Computed values

| crystal | system | theory | remark | result |
|---|---|---|---|---|
| adsorbed CoCl2 on the silicon-terminated (111) surface of CoSi2 already bearing 5.4 CH3 per square nanometer | 1.12 nm² cell | rev-vdW-DF2 | this method missed its lab check on clean surfaces; the surface itself rearranges; the layer rearranges into a lower form than its reference | adsorption energy (negative if bound) -3.99 eV; change in adsorption energy from the clean surface (positive if weaker) -0.43 eV |
| (benzene)(1,3-cyclohexadiene)ruthenium adsorbed on bare W(110) | coverage 0.88 per nm², intact | rev-vdW-DF2 | the same calculation in r2SCAN+rVV10 missed its lab check; partly dissociated, with a bond stretched by over 18% | adsorption energy (negative if bound) -5.23 eV |
| SiH3CH3 on Co/Si-terminated CoSi(100) with 4.3 preadsorbed PF3 per nm² | 1.17 nm² cell | optB88-vdW//rev-vdW-DF2 | the same calculation in rev-vdW-DF2 missed its lab check on clean surfaces | adsorption energy (negative if bound) -1.16 eV |
| CO(ads) on C-precovered Rh(211) with an C areal density of 5.6 × 10^14 cm⁻² | 1.07 nm² cell | optB88-vdW//rev-vdW-DF2 | the same calculation in rev-vdW-DF2 missed its lab check on clean surfaces; the surface itself rearranges; the layer has a lower arrangement that the search missed | adsorption energy (negative if bound) -2.10 eV; change in adsorption energy from the clean surface (positive if weaker) 0.01 eV |
| RuO4 adsorbed on θ-TaN(0001) terminated by a complete layer of NH at the sites of the next N | coverage 1.12 per nm², intact | vdW-DF2 | not checked against measurements; an idealized termination; a bond of the surface opens | adsorption energy (negative if bound) -3.62 eV |
| EtSH adsorbed on hydroxylated α-Al2O3(1-102), with 4.1 terminal OH and 4.1 bridging OH per nm² | coverage 0.82 per nm², intact | HSE06-D3//r²SCAN+rVV10 | not checked against measurements; at best metastable, as a reacted form is lower in r2SCAN+rVV10 | adsorption energy (negative if bound) -1.27 eV |
| SiF4 adsorbed on bare GaN(10-10) | coverage 1.01 per nm², intact | HSE06-D3//r²SCAN+rVV10 | not checked against measurements; partly dissociated, with a bond stretched by over 18% | adsorption energy (negative if bound) -2.45 eV |
| CoCp(CO)2 adsorbed on fluorinated monoclinic ZrO2(-111), with 18.0 F per nm² | coverage 0.75 per nm², intact | rev-vdW-DF2//r²SCAN+rVV10 | not checked against measurements; the surface is metastable, as it has a lower form; a bond of the surface opens | adsorption energy (negative if bound) -0.70 eV |
| CoCp2 adsorbed on bare InP(110) | coverage 0.68 per nm², intact | rev-vdW-DF2//r²SCAN+rVV10 | the same calculation in r2SCAN+rVV10 missed its lab check | adsorption energy (negative if bound) -0.96 eV |
| AlI3 adsorbed on Al-terminated γ-TiAl(110) precovered with 17.5 Al per nm² | 1.37 nm² cell | RPBE//rev-vdW-DF2 | the same calculation in rev-vdW-DF2 missed its lab check on clean surfaces | adsorption energy (negative if bound) -0.85 eV |
| CH3CH2OH on acac-precovered Ir(111) (3.1 acac/nm²) | 1.61 nm² cell, acac: acetylacetonate | rev-vdW-DF2 | this method missed its lab check on clean surfaces; the layer has a lower arrangement that the search missed; the search may have missed a lower arrangement of the layer | adsorption energy (negative if bound) -0.49 eV |
| SiMe3(NHSiMe3) adsorbed on hydroxylated bixbyite In2O3(111), with 3.4 bridging OH per nm² | coverage 0.56 per nm², intact | RPBE-D3//r²SCAN+rVV10 | not checked against measurements | adsorption energy (negative if bound) -0.97 eV |
| CoCp2 adsorbed on bare MgO(100) | coverage 0.71 per nm², intact | r²SCAN+rVV10 | not checked against measurements | adsorption energy (negative if bound) -0.57 eV |
| Mo(C6H6)2 on an otherwise clean Co(0001) surface | coverage 1.19 per nm², intact | rev-vdW-DF2 | the same calculation in r2SCAN+rVV10 missed its lab check; partly dissociated, with a bond stretched by over 18% | adsorption energy (negative if bound) -1.71 eV |
| SiH2I2 on Si-terminated tetragonal MoSi2(112) with 5.6 preadsorbed I atoms per nm² | 1.24 nm² cell | rev-vdW-DF2 | this method missed its lab check on clean surfaces; the surface itself rearranges; the search may have missed a lower arrangement of the layer | adsorption energy (negative if bound) -0.49 eV; change in adsorption energy from the clean surface (positive if weaker) 0.15 eV |
| SiH3N(CH3)2 adsorbed on Si-terminated C54-TiSi2(111) precovered with 10.3 Cl per nm² | 1.36 nm² cell | RPBE//rev-vdW-DF2 | the same calculation in rev-vdW-DF2 missed its lab check on clean surfaces; the surface itself rearranges; the layer rearranges into a lower form than its reference; it may split as it lands; the layer has a lower arrangement that the search missed; may include a further rebuilding of the surface | adsorption energy (negative if bound) 0.51 eV |
| aniline adsorbed on Ge(100)-(2×1), with one SH and one H on each dimer, and every SH on the same side of the row | coverage 0.78 per nm², intact | RPBE-D3//r²SCAN+rVV10 | not checked against measurements | adsorption energy (negative if bound) -0.63 eV |
| O2/m-WO3(001) (clean surface) | coverage 0.92 per nm², intact | r²SCAN+rVV10 | not checked against measurements | adsorption energy (negative if bound) -0.29 eV |
| atomic Cl adsorbed on Al/Co-terminated CoAl(110) precovered with 6.6 CH3 per nm² | 0.91 nm² cell | RPBE//rev-vdW-DF2 | the same calculation in rev-vdW-DF2 missed its lab check on clean surfaces | adsorption energy (negative if bound) -2.42 eV; change in adsorption energy from the clean surface (positive if weaker) 0.82 eV |
| ScCl3 on Al/Sc-terminated Al3Sc(111) with 8.6 preadsorbed CH3 per nm² | 1.16 nm² cell | r²SCAN+rVV10//rev-vdW-DF2 | the same calculation in rev-vdW-DF2 missed its lab check on clean surfaces; the layer rearranges into a higher form than its reference, and a lower one may exist | adsorption energy (negative if bound) -1.42 eV |
| Ru(CO)4 adsorbed on Ru(0001) precovered with 10.1 O per nm² | 1.59 nm² cell | RPBE//rev-vdW-DF2 | the same calculation in rev-vdW-DF2 missed its lab check on clean surfaces; a ligand is bound by another atom than usual | adsorption energy (negative if bound) -0.61 eV |
| CH3 on nickel-terminated δ-Ni2Si(100) (axes b < a < c) with a pre-existing CH2CHCH2 coverage of 2.9 per nm² | 1.05 nm² cell | rev-vdW-DF2 | this method missed its lab check on clean surfaces | adsorption energy (negative if bound) -2.02 eV; change in adsorption energy from the clean surface (positive if weaker) 0.16 eV |
| CH3 adsorbed on Mo(110) precovered with 8.9 Cl per nm² | 1.12 nm² cell | optB88-vdW//rev-vdW-DF2 | the same calculation in rev-vdW-DF2 missed its lab check on clean surfaces; the layer rearranges into a higher form than its reference, and a lower one may exist | adsorption energy (negative if bound) -1.02 eV; change in adsorption energy from the clean surface (positive if weaker) 1.56 eV |
| H2O adsorbed on Hf/N-terminated HfN(100) | - | rev-vdW-DF2 | this method missed its lab check | adsorption energy (negative if bound) -0.79 eV |